Crystal, System, Theory, Result
pair of neutral Ni and Tc atoms in vacuum, minimum-energy electronic state among those found, scalar-relativistic r²SCAN, highest occupied orbital energy (1.3 Å apart) -4.15 eV; highest occupied orbital energy (1.4 Å apart) -4.04 eV; highest occupied orbital energy (1.5 Å apart) -3.72 eV; highest occupied orbital energy (1.6 Å apart) -4.16 eV; highest occupied orbital energy (1.8 Å apart) -4.33 eV; highest occupied orbital energy (2 Å apart) -4.24 eV
pair of neutral Mg and Sn atoms in vacuum, minimum-energy electronic state among those found, scalar-relativistic r²SCAN, highest occupied orbital energy (1.8 Å apart) -4.92 eV; highest occupied orbital energy (2 Å apart) -5.03 eV; highest occupied orbital energy (2.2 Å apart) -4.75 eV; highest occupied orbital energy (2.4 Å apart) -4.53 eV
pair of neutral Ni and Cu atoms in vacuum, minimum-energy electronic state among those found, scalar-relativistic r²SCAN, highest occupied orbital energy (2 Å apart) -3.81 eV
pair of neutral Mg and Ag atoms in vacuum, minimum-energy electronic state among those found, scalar-relativistic r²SCAN, highest occupied orbital energy (0.2 Å apart) -6.00 eV; highest occupied orbital energy (0.25 Å apart) -6.03 eV; highest occupied orbital energy (0.3 Å apart) -5.99 eV; highest occupied orbital energy (0.35 Å apart) -5.70 eV; highest occupied orbital energy (0.4 Å apart) -5.92 eV; highest occupied orbital energy (0.45 Å apart) -6.06 eV
pair of neutral Li and Sc atoms in vacuum, minimum-energy electronic state among those found, scalar-relativistic r²SCAN, highest occupied orbital energy (0.7 Å apart) -4.24 eV; highest occupied orbital energy (0.8 Å apart) -4.12 eV; highest occupied orbital energy (0.9 Å apart) -3.98 eV; highest occupied orbital energy (1 Å apart) -3.89 eV; highest occupied orbital energy (1.1 Å apart) -3.84 eV; highest occupied orbital energy (1.2 Å apart) -3.82 eV
pair of neutral S and Cu atoms in vacuum, minimum-energy electronic state among those found, scalar-relativistic r²SCAN, highest occupied orbital energy (1.8 Å apart) -5.41 eV
an isolated pair of neutral Sn and Ir atoms, lowest electronic state found, scalar-relativistic r²SCAN, highest occupied orbital energy (0.9 Å apart) -4.54 eV; highest occupied orbital energy (1 Å apart) -5.07 eV; highest occupied orbital energy (1.1 Å apart) -4.78 eV; highest occupied orbital energy (1.2 Å apart) -4.31 eV; highest occupied orbital energy (1.3 Å apart) -3.88 eV; highest occupied orbital energy (1.4 Å apart) -4.28 eV
pair of neutral O and Pb atoms in vacuum, minimum-energy electronic state among those found, scalar-relativistic r²SCAN, highest occupied orbital energy (0.2 Å apart) -2.21 eV; highest occupied orbital energy (0.25 Å apart) -2.37 eV; highest occupied orbital energy (0.3 Å apart) -2.05 eV; highest occupied orbital energy (0.35 Å apart) -2.12 eV; highest occupied orbital energy (0.4 Å apart) -3.15 eV; highest occupied orbital energy (0.45 Å apart) -3.16 eV
pair of neutral Cl and Cr atoms in vacuum, minimum-energy electronic state among those found, scalar-relativistic r²SCAN, highest occupied orbital energy (0.5 Å apart) -4.25 eV; highest occupied orbital energy (0.6 Å apart) -5.36 eV; highest occupied orbital energy (0.7 Å apart) -4.99 eV; highest occupied orbital energy (0.8 Å apart) -5.08 eV; highest occupied orbital energy (0.9 Å apart) -4.79 eV; highest occupied orbital energy (1 Å apart) -3.99 eV
pair of neutral He and Mg atoms in vacuum, minimum-energy electronic state among those found, scalar-relativistic r²SCAN, highest occupied orbital energy (3.25 Å apart) -4.75 eV
an isolated pair of neutral Na and K atoms, lowest electronic state found, scalar-relativistic r²SCAN, highest occupied orbital energy (0.125 Å apart) -4.32 eV; highest occupied orbital energy (0.15 Å apart) -4.64 eV; highest occupied orbital energy (0.2 Å apart) -4.97 eV; highest occupied orbital energy (0.25 Å apart) -4.96 eV; highest occupied orbital energy (0.3 Å apart) -4.67 eV; highest occupied orbital energy (0.35 Å apart) -5.21 eV
single gas-phase pair of neutral Te atoms, minimum-energy electronic state among those found, scalar-relativistic r²SCAN, highest occupied orbital energy (0.35 Å apart) -1.97 eV; highest occupied orbital energy (0.4 Å apart) -2.01 eV; highest occupied orbital energy (0.45 Å apart) -5.07 eV; highest occupied orbital energy (0.5 Å apart) -6.14 eV; highest occupied orbital energy (0.6 Å apart) -4.75 eV; highest occupied orbital energy (0.7 Å apart) -4.28 eV
pair of neutral N and Lu atoms in vacuum, minimum-energy electronic state among those found, scalar-relativistic r²SCAN, highest occupied orbital energy (0.2 Å apart) -5.38 eV; highest occupied orbital energy (0.25 Å apart) -5.54 eV; highest occupied orbital energy (0.3 Å apart) -5.60 eV; highest occupied orbital energy (0.35 Å apart) -4.43 eV; highest occupied orbital energy (0.4 Å apart) -3.36 eV; highest occupied orbital energy (0.45 Å apart) -2.67 eV
an isolated pair of neutral Kr and Os atoms, lowest electronic state found, scalar-relativistic r²SCAN, highest occupied orbital energy (1.4 Å apart) -4.83 eV; highest occupied orbital energy (1.5 Å apart) -4.31 eV; highest occupied orbital energy (1.6 Å apart) -3.92 eV; highest occupied orbital energy (1.8 Å apart) -4.09 eV; highest occupied orbital energy (2 Å apart) -4.11 eV; highest occupied orbital energy (2.2 Å apart) -4.56 eV
an isolated pair of neutral F and Tc atoms, lowest electronic state found, scalar-relativistic r²SCAN, highest occupied orbital energy (0.2 Å apart) -3.56 eV; highest occupied orbital energy (0.25 Å apart) -3.63 eV; highest occupied orbital energy (0.3 Å apart) -3.87 eV; highest occupied orbital energy (0.35 Å apart) -3.95 eV; highest occupied orbital energy (0.4 Å apart) -3.99 eV; highest occupied orbital energy (0.45 Å apart) -4.00 eV
pair of neutral Cr and Kr atoms in vacuum, minimum-energy electronic state among those found, scalar-relativistic r²SCAN, highest occupied orbital energy (0.25 Å apart) -3.55 eV; highest occupied orbital energy (0.3 Å apart) -4.29 eV; highest occupied orbital energy (0.35 Å apart) -3.20 eV; highest occupied orbital energy (0.4 Å apart) -3.13 eV; highest occupied orbital energy (0.45 Å apart) -3.27 eV; highest occupied orbital energy (0.5 Å apart) -3.20 eV
pair of neutral As and Y atoms in vacuum, minimum-energy electronic state among those found, scalar-relativistic r²SCAN, highest occupied orbital energy (0.7 Å apart) -4.41 eV; highest occupied orbital energy (0.8 Å apart) -4.01 eV; highest occupied orbital energy (0.9 Å apart) -3.48 eV; highest occupied orbital energy (1 Å apart) -2.94 eV; highest occupied orbital energy (1.1 Å apart) -2.47 eV; highest occupied orbital energy (1.2 Å apart) -3.38 eV
pair of neutral C and Hg atoms in vacuum, minimum-energy electronic state among those found, scalar-relativistic r²SCAN, highest occupied orbital energy (1.1 Å apart) -5.38 eV; highest occupied orbital energy (1.2 Å apart) -5.50 eV; highest occupied orbital energy (1.3 Å apart) -5.60 eV; highest occupied orbital energy (1.4 Å apart) -5.68 eV; highest occupied orbital energy (1.5 Å apart) -5.72 eV; highest occupied orbital energy (1.6 Å apart) -5.74 eV
pair of neutral S and Os atoms in vacuum, minimum-energy electronic state among those found, scalar-relativistic r²SCAN, highest occupied orbital energy (1.3 Å apart) -5.00 eV; highest occupied orbital energy (1.4 Å apart) -4.65 eV; highest occupied orbital energy (1.5 Å apart) -4.48 eV; highest occupied orbital energy (1.6 Å apart) -4.41 eV; highest occupied orbital energy (1.8 Å apart) -5.05 eV; highest occupied orbital energy (2 Å apart) -5.38 eV
pair of neutral Sc and Sb atoms in vacuum, minimum-energy electronic state among those found, scalar-relativistic r²SCAN, highest occupied orbital energy (2 Å apart) -4.26 eV; highest occupied orbital energy (2.2 Å apart) -4.54 eV; highest occupied orbital energy (2.4 Å apart) -4.34 eV
pair of neutral Sn and Hf atoms in vacuum, minimum-energy electronic state among those found, scalar-relativistic r²SCAN, highest occupied orbital energy (1.5 Å apart) -4.43 eV; highest occupied orbital energy (1.6 Å apart) -4.70 eV; highest occupied orbital energy (1.8 Å apart) -4.72 eV; highest occupied orbital energy (2 Å apart) -4.80 eV; highest occupied orbital energy (2.2 Å apart) -4.78 eV; highest occupied orbital energy (2.4 Å apart) -4.43 eV
pair of neutral Kr and Sb atoms in vacuum, minimum-energy electronic state among those found, scalar-relativistic r²SCAN, highest occupied orbital energy (0.3 Å apart) -3.88 eV; highest occupied orbital energy (0.35 Å apart) -2.84 eV; highest occupied orbital energy (0.4 Å apart) -2.73 eV; highest occupied orbital energy (0.45 Å apart) -3.54 eV; highest occupied orbital energy (0.5 Å apart) -3.05 eV; highest occupied orbital energy (0.6 Å apart) -3.43 eV
pair of neutral Al and Hf atoms in vacuum, minimum-energy electronic state among those found, scalar-relativistic r²SCAN, highest occupied orbital energy (2 Å apart) -4.04 eV; highest occupied orbital energy (2.2 Å apart) -4.21 eV; highest occupied orbital energy (2.4 Å apart) -4.15 eV
pair of neutral K and Lu atoms in vacuum, minimum-energy electronic state among those found, scalar-relativistic r²SCAN, highest occupied orbital energy (2.2 Å apart) -2.42 eV; highest occupied orbital energy (2.4 Å apart) -2.46 eV; highest occupied orbital energy (2.6 Å apart) -2.40 eV; highest occupied orbital energy (2.8 Å apart) -2.31 eV; highest occupied orbital energy (3 Å apart) -2.21 eV; highest occupied orbital energy (3.25 Å apart) -2.10 eV
an isolated pair of neutral Sc and Cs atoms, lowest electronic state found, scalar-relativistic r²SCAN, highest occupied orbital energy (0.25 Å apart) -5.01 eV; highest occupied orbital energy (0.3 Å apart) -4.99 eV; highest occupied orbital energy (0.35 Å apart) -5.02 eV; highest occupied orbital energy (0.4 Å apart) -5.18 eV; highest occupied orbital energy (0.45 Å apart) -3.56 eV; highest occupied orbital energy (0.5 Å apart) -2.96 eV
an isolated pair of neutral Cd atoms, lowest electronic state found, scalar-relativistic r²SCAN, highest occupied orbital energy (2.4 Å apart) -4.57 eV; highest occupied orbital energy (2.6 Å apart) -4.71 eV; highest occupied orbital energy (2.8 Å apart) -4.84 eV; highest occupied orbital energy (3 Å apart) -4.97 eV
pair of neutral Na and Ta atoms in vacuum, minimum-energy electronic state among those found, scalar-relativistic r²SCAN, highest occupied orbital energy (1.2 Å apart) -3.02 eV; highest occupied orbital energy (1.3 Å apart) -3.45 eV; highest occupied orbital energy (1.4 Å apart) -3.47 eV; highest occupied orbital energy (1.5 Å apart) -3.38 eV; highest occupied orbital energy (1.6 Å apart) -3.33 eV; highest occupied orbital energy (1.8 Å apart) -3.24 eV
pair of neutral S and Tc atoms in vacuum, minimum-energy electronic state among those found, scalar-relativistic r²SCAN, highest occupied orbital energy (0.6 Å apart) -4.84 eV; highest occupied orbital energy (0.7 Å apart) -4.14 eV; highest occupied orbital energy (0.8 Å apart) -4.87 eV; highest occupied orbital energy (0.9 Å apart) -4.63 eV; highest occupied orbital energy (1 Å apart) -3.58 eV; highest occupied orbital energy (1.1 Å apart) -3.36 eV
single gas-phase pair of neutral Ar atoms, minimum-energy electronic state among those found, scalar-relativistic r²SCAN, highest occupied orbital energy (2.8 Å apart) -9.75 eV; highest occupied orbital energy (3 Å apart) -10.05 eV; highest occupied orbital energy (3.25 Å apart) -10.29 eV
an isolated pair of neutral Ar and Zn atoms, lowest electronic state found, scalar-relativistic r²SCAN, highest occupied orbital energy (0.2 Å apart) -4.15 eV; highest occupied orbital energy (0.25 Å apart) -5.16 eV; highest occupied orbital energy (0.3 Å apart) -4.59 eV; highest occupied orbital energy (0.35 Å apart) -4.19 eV; highest occupied orbital energy (0.4 Å apart) -3.68 eV; highest occupied orbital energy (0.45 Å apart) -4.17 eV
pair of neutral Ne and Re atoms in vacuum, minimum-energy electronic state among those found, scalar-relativistic r²SCAN, highest occupied orbital energy (1.2 Å apart) -3.69 eV; highest occupied orbital energy (1.3 Å apart) -3.70 eV; highest occupied orbital energy (1.4 Å apart) -3.54 eV; highest occupied orbital energy (1.5 Å apart) -3.47 eV; highest occupied orbital energy (1.6 Å apart) -3.46 eV; highest occupied orbital energy (1.8 Å apart) -4.40 eV
single gas-phase pair of neutral Xe atoms, minimum-energy electronic state among those found, scalar-relativistic r²SCAN, highest occupied orbital energy (0.8 Å apart) -4.00 eV; highest occupied orbital energy (0.9 Å apart) -3.07 eV; highest occupied orbital energy (1 Å apart) -3.02 eV; highest occupied orbital energy (1.1 Å apart) -2.24 eV; highest occupied orbital energy (1.2 Å apart) -2.15 eV; highest occupied orbital energy (1.3 Å apart) -1.93 eV